Calculated properties

a-In-Zn-O (cation ratio In:Zn = 5:1), O atom (bonded to 3 In; 2.87 Å from the defect) at an O vacancy (charge 0; the missing O was bonded to 3 In; nearest metals In at 1.8 Å, In at 1.9 Å, In at 2.2 Å, Zn at 3.4 Å and Zn at 3.5 Å); r2SCAN (remark: not checked against measurements; a learned potential made the glass; it may ionize in a larger cell; includes a lasting rearrangement of the glass; with the core hole its sign may differ); initial-state O 1s binding-energy shift (relative to its element's mean in the defect-free film): 0.24 eV; initial-state O 1s binding-energy shift (relative to the same atom without the defect): 0.00 eV
the reaction Al(C2H5)2Cl* → Al(C2H5)2* + Cl* on Al-terminated D023-ZrAl3(110); rev-vdW-DF2 (remark: a reactant or product has no intact minimum); Al-Cl distance in the transition state (breaking bond): 3.13 Å; magnitude of the transition state's imaginary frequency (rigid slab): 59 cm-1; net Bader charge on the adsorbate in the transition state: -1.30 e; zero-point correction to the forward barrier: -0.01 eV
ZrO2(-111) (monoclinic, hydroxylated, bridging OH at 4.5 nm⁻²), Zr atom (in C5H5Zr; bonded to 5 C, and to 3 O of the surface) of the adsorbed product of the step O-H* + (O)2Zr(C5H5)(NMe2)* → (O)3Zr(C5H5)* + HNMe2 (earlier: ZrCp(NMe2)3 binds at O-H and loses NMe2 as HNMe2, then the grafted group loses NMe2 as HNMe2 to another O-H), coverage 0.75 per nm²; HSE06 ΔSCF on r²SCAN+rVV10 geometries (remark: its lab check passed, but had no case like this; the product may have lower forms; less sure for a transition metal in a compound); core-level Zr 3d5/2 binding-energy shift (relative to the substrate's own line): -0.28 eV
Q³ α-cristobalite SiO2(101) surface (4.9 SiOH nm⁻²), band of the skeletal bend at CH bonded to two C and Hf (the 2nd highest in wavenumber of 3 such; one mode per cell) at the reacting site after the step O-H* + Hf(MeCp)2Me(OMe) → O-Hf(MeCp)Me(OMe)* + MeCpH, 1.6 nm² cell; rev-vdW-DF2 (remark: such values missed their lab check in r2SCAN+rVV10; the product may have lower forms); harmonic wavenumber: 605 cm-1
2×1-reconstructed Ge(100) slab with both atoms of every dimer singly H-terminated, O atom (in OH; bonded to H, and to Ge of the surface) of reacted atomic O (turned into OH (with H from the slab, on Ge)), coverage 0.78 per nm²; PBEsol ΔSCF on r²SCAN+rVV10 geometries (remark: other products may be lower); core-level O 1s binding energy (from the vacuum level of the adsorbate-free surface, calibrated to one measured line): 535.96 eV
MoHCp(CO)3 adsorbed on Mo(110) precovered with 11.4 O per nm², 1.75 nm² cell; rev-vdW-DF2 (remark: this method missed its lab check on clean surfaces; a bond is so stretched that an adsorbate may be little more than its pieces; it may split as it lands; an adsorbed state may be short-lived; the layer has a lower arrangement that the search missed); change in adsorption energy from the clean surface (positive if weaker): 2.58 eV
added oxygen atom in amorphous W39Si23N38, in one cell, at the most stable site, with nearby atoms Si 1.69, Si 1.74, W 2.17 Å away, without zero-point energy; RPBE on rescaled r²SCAN geometries (remark: not checked against measurements; a learned potential made the glass); solution energy at the most stable site (per atom, from triplet O2 gas): -3.71 eV
HfF4(100), reaction Hf(CF3COO)4* → Hf vacancy + Hf(CF3COO)4(g) at a top Hf atom (originally bonded to 6 F), 1.52 nm² cell; ωB97M-V//r²SCAN+rVV10 (remark: not checked against measurements; a state may be metastable); desorption energy of the etch product: 4.76 eV
dissociation of adsorbed CH3CHCHC(CH3)O into adsorbed CH3CCHC(CH3)O and H on the Co/Si-terminated CoSi2(110) surface; harmonic transition-state theory on r²SCAN+rVV10//rev-vdW-DF2 (remark: the same calculation in rev-vdW-DF2 missed its lab check on barriers); log10 of the forward rate constant in s⁻¹ (200 °C): 5.3; log10 of the forward rate constant in s⁻¹ (300 °C): 6.7; log10 of the forward rate constant in s⁻¹ (400 °C): 7.7; log10 of the backward rate constant in s⁻¹ (300 °C, per site at unit coverages): 4.9; log10 of the reaction probability per collision from the gas (300 °C): 0.0
a-Ga-Zn-O (cation ratio Ga:Zn = 1:2), O atom (bonded to 2 Ga and 1 Zn; 3.22 Å from the defect) at an O vacancy (charge 0; the missing O was bonded to 1 Ga and 2 Zn; nearest metals Zn at 1.3 Å, Ga at 1.6 Å, Zn at 2.2 Å, Zn at 3.4 Å and Ga at 3.4 Å); r2SCAN (remark: not checked against measurements; a learned potential made the glass; with the core hole its sign may differ); initial-state O 1s binding-energy shift (relative to its element's mean in the defect-free film): -0.01 eV; initial-state O 1s binding-energy shift (relative to the same atom without the defect): -0.08 eV
rutile SnO2, point defect Pd_Sn, charge -1, spin 1/2, about C2h symmetry, nucleus: Sn with 6 O at 1.99 to 2.08 Å, 3.72 Å from the atom with the most spin, mean of 2 alike; r²SCAN on HSE06 geometries (remark: rough, as it's sensitive to the k-mesh; the isotropic part lacks core polarization); isotropic ¹¹⁹Sn hyperfine coupling a: -84.4 MHz; axial ¹¹⁹Sn hyperfine coupling b (A∥ = a + 2b): -5.60 MHz
InSb (F-43m) with Sn on 6.25% of the In sites (9.0×10²⁰ cm⁻³), periodic array of neutral dopants, at the undoped r2SCAN+rVV10 lattice, no spin-orbit coupling; LAK on r²SCAN geometries (remark: the same calculation in HSE06 missed its lab check; the mass is rough, as the band is strongly mixed; the sampled k-points may miss some valleys); optical effective mass of the electrons: 0.210 m_e; unscreened plasma energy: 2.43 eV
tetragonal PbTiO3 in P4mm, point defect Pd_i; HSE06 (remark: a lower state may be missing; a further charge may be stable; this method missed its lab check); lowest stable charge: 0.00 e
corundum (Al2O3), (N_O–F_O) defect complex, charge -1, spin 1/2, about C1 symmetry, nucleus: F with 3 Al at 1.75 to 2.10 Å, part of the defect, 2.41 Å from the atom with the most spin; PBEsol on HSE06 geometries (remark: this charge is never the stable one; in a test radical the isotropic part was over 25% off the all-electron value); isotropic ¹⁹F hyperfine coupling a: 1563 MHz; axial ¹⁹F hyperfine coupling b (A∥ = a + 2b): 71.0 MHz
reaction of Al(C2H5)F2 with HF to form AlF3 and C2H6 in the gas phase; ωB97X-D3(BJ); Al-C distance (reacting bond in the first reactant): 1.93 Å; Al-C Mayer bond order (reacting bond in the first reactant): 1.09; Hirshfeld charge on the Al in the first reactant: 0.72 e; H-F distance (reacting bond in the second reactant): 0.93 Å; H-F Mayer bond order (reacting bond in the second reactant): 0.97
ZnSe, (H_i–In_Zn) defect complex, charge 0, C3v symmetry, local vibrational mode: the highest of 2, mainly a stretch of In-H; r2SCAN (remark: the neighbours' giving way would lower it by roughly 2%); anharmonic fundamental wavenumber (along this mode alone): 1480 cm-1; anharmonic first-overtone wavenumber: 2925 cm-1; anharmonic fundamental wavenumber (with D in place of H): 1058 cm-1; anharmonic H/D wavenumber ratio: 1.399; anharmonic change of the wavenumber (from the harmonic one): -2.4 %